Simulation summary

| formula | symmetry | case | theory | remark | result |
|---|---|---|---|---|---|
| CHF3 adsorbed on α-cristobalite SiO2(101) with 4.9 F per nm² | - | coverage 0.61 per nm², intact | RPBE-D3//r2SCAN+rVV10 | not checked against measurements | adsorption energy, negative when adsorption is favourable -0.17 eV |
| monoclinic ZrO2 | P21/c | Al on Zr's site next to C on O's site, charge +1, on the O site with 3 Zr at 2.05 to 2.16 Å, atom: C with 2 O at 1.44 to 1.49 Å, 1 Al at 1.92 Å and 1 Zr at 2.39 Å, part of the defect | r2SCAN meta-GGA | - | QTAIM atomic charge of C in the ground state -0.07 e |
| monoclinic HfO2 | P21/c | Nb on Hf's site next to S on O's site, charge 0, spin 1/2, on the O site with 3 Hf at a mean 2.08 Å, about C1 symmetry, nucleus: O with 2 Hf at 2.07 to 2.08 Å and 1 Nb at 2.09 Å, 2.09 Å from the atom with the most spin | HSE06 hybrid DFT | - | ¹⁷O HFC principal value A$_{ii}$ (lowest in magnitude) -5.97 MHz; principal component of A(¹⁷O) with the second-largest magnitude 6.05 MHz; largest-magnitude principal value of the ¹⁷O hyperfine tensor 7.40 MHz; core contribution to the ¹⁷O Fermi contact term 1.76 MHz |
| pseudomorphic Rh on clean cubic TaN(100) | - | - | rev-vdW-DF2 | the same calculation in r2SCAN+rVV10 missed its lab check on wetting; depends on the slab's thickness, as the crystal is unstable; includes a change of the substrate itself; a soft, vacancy-free slab, unlike the real crystal | layer 2 addition energy per atom, relative to the equilibrium bulk metal 0.69 eV |
| capacitor stack at 0 V (film: wurtzite Ga$_{0.67}$Sc$_{0.33}$N (0001), both electrodes: Hf (0001)) | - | N = 8 cation planes, ordered zigzag-chain alloy, hcp Hf electrodes strained to the film, single domain, planes counted starting at the tail-side interface of P | r2SCAN+rVV10 | not checked against measurements; an interface reacted | DOS at the Fermi level in cation layer 1 0.31 per eV per cation; DOS at the Fermi level in cation layer 2 0.041 per eV per cation; DOS at the Fermi level in cation layer 3 0.0043 per eV per cation; DOS at the Fermi level in cation layer 4 0.00075 per eV per cation; DOS at the Fermi level in cation layer 5 0.00074 per eV per cation; DOS at the Fermi level in cation layer 6 0.0054 per eV per cation |
| bromine-doped R3m InGaZnO$_{4}$ with a dopant concentration of 3.1×10²¹ cm⁻³ (6.25% of the oxygen sites) | - | Ga–Zn layer-segregated crystal, periodically repeated neutral dopant, 3m-symmetric site next to 1 Ga and 3 Zn, fixed undoped r2SCAN cell, no spin–orbit coupling | r2SCAN meta-GGA | the same calculation in HSE06 missed its lab check; the structure may be peculiar to so small a cell | optical effective mass for E ∥ c (pure host, rigid bands, equal electron count) 1.01 m_e; optical effective mass for E ⊥ c (pure host, rigid bands, equal electron count) 0.561 m_e |
| 2H-MoS2 | P63/mmc | Ge on Mo's site | DD-RSH-CAM | - | trap depth E$_{c}$ − E$_{t}$ (-1/-2) 0.55 eV |
| the reaction Al(iPr-amd)I* → Al(iPr-amd)* + I* on Al-terminated Ni2Al3(10-11) | - | iPr-amd: N,N'-diisopropylacetamidinate | RPBE//rev-vdW-DF2 | this method puts whole depositions too far uphill | energy of reaction with all species adsorbed separately -0.07 eV |
| HfZrO4 | Pc | F on O's site next to La on Zr's site, polar orthorhombic phase, Hf and Zr in alternate (001) planes, charge +1, spin 1/2, on the O site with 2 Hf and 1 Zr at a mean 2.11 Å, about C1 symmetry, nucleus: Zr with 7 O at 2.02 to 2.29 Å, 2.12 Å from the atom with the most spin | PBEsol on HSE06 geometries | a lower, rearranged state exists | C$_{Q}$(⁹¹Zr) 41.9 MHz; atomic spin population (Voronoi partitioning) -0.009 electrons |
| otherwise bare InAs(110) | - | reaction AsH3(g) + CH3* → AsH2* + CH4(g) (exchange with a surface group; the molecule's H atom bonds to the surface group's C atom, and the rest of the molecule stays on the surface) at a surface In atom, neighbouring As site occupied by H, cell area 1.57 nm² | r2SCAN+rVV10 | - | d(H–C) at the TS (bond formed) 1.51 angstrom; TS bond length of the As–H bond that is cleaved 1.78 angstrom; TS bond length of the In–C bond that is cleaved 2.36 angstrom; lower limit of the transition-state imaginary frequency 1127 1/cm |
| Nb2N | P-31m | Mg on Nb's site, rich limits set by the pure elements or spontaneous vacancies, ignoring other compounds | optB86b-vdW on r2SCAN geometries | not checked against measurements | solution energy of Mg under Nb-rich conditions, relative to bulk Mg 1.21 eV; solution energy of Mg under N-rich conditions, relative to bulk Mg -0.37 eV |
| the reaction CH3CH2OH* → CH2CH2OH* + H* on Mo(110) precovered with 4.5 N(CH3)2 per nm² | - | 1.12 nm² cell | harmonic transition-state theory on optB88-vdW//rev-vdW-DF2 | the same calculation in rev-vdW-DF2 missed its lab check on clean surfaces' barriers; the layer rearranges into a higher form than its reference, and a lower one may exist | log₁₀ of the forward rate constant k$_{f}$ (s⁻¹) at 200 °C 2.9; log₁₀ of the forward rate constant k$_{f}$ (s⁻¹) at 300 °C 4.6; log₁₀ of the forward rate constant k$_{f}$ (s⁻¹) at 400 °C 5.8; log10 of the reverse rate coefficient in s⁻¹ per surface site at 300 °C, for unit coverages of the reacting species 4.7; log10 γ (reaction probability per gas-phase collision with the surface, no blocking by the layer, 300 °C) -7.5 |
| reaction HCOOH* → HCO* + OH* on Rh(211) precovered with 1.7 hfac per nm² | - | 1.78 nm² cell, hfac: hexafluoroacetylacetonate | harmonic transition-state theory on RPBE//rev-vdW-DF2 | the layer has a lower arrangement that the search missed; the search may have missed a lower arrangement of the layer | log₁₀ of the forward rate constant k$_{f}$ (s⁻¹) at 200 °C 2.6; log₁₀ of the forward rate constant k$_{f}$ (s⁻¹) at 300 °C 4.3; log₁₀ of the forward rate constant k$_{f}$ (s⁻¹) at 400 °C 5.5; log10 of the reverse rate coefficient in s⁻¹ per surface site at 300 °C, for unit coverages of the reacting species -0.6 |
| SnO2 (P42/mnm) with I on 2.08% of the O sites (1.1×10²¹ cm⁻³) | - | periodic array of neutral dopants, at the undoped r2SCAN lattice, site symmetry m, no spin-orbit coupling | HSE06 on r2SCAN geometries | not checked against measurements; another form is close in energy, and other methods may prefer it | dopant scattering strength for electrons 1.50 eV from the band edge at scattering vector 0.65 Å⁻¹, as rms matrix element times cell volume 120 eV Å³ |
| rutile TiO2 | P42/mnm | Pt on Ti's site, charge +1, spin 1/2, about C1 symmetry, nucleus: Ti with 6 O at 1.82 to 2.12 Å, 2.12 Å from the atom with the most spin | r2SCAN on HSE06 geometries | not checked against measurements | C$_{Q}$(⁴⁷Ti) -22.3 MHz |
| zincblende silicon carbide | - | P replacing Si paired with Al replacing Si, lowest-energy configuration for each charge state | HSE06 hybrid DFT | not checked against measurements | algebraically smallest eigenvalue of P$_{ij}$, the elastic dipole tensor, in the 0 charge state (positive if the crystal expands) 0.8 eV; middle principal value of the elastic dipole tensor P$_{ij}$ at q = 0 (positive = expands the crystal) 1.2 eV; P$_{1}$ in the 0 charge state (elastic dipole principal values ordered P$_{1}$ ≥ P$_{2}$ ≥ P$_{3}$, positive for dilatation of the crystal) 1.8 eV |